Within r²SCAN, YAu3Ga2 [Pnma, no. 62] is found to have a magnetization M of 0.00 μ_B/atom.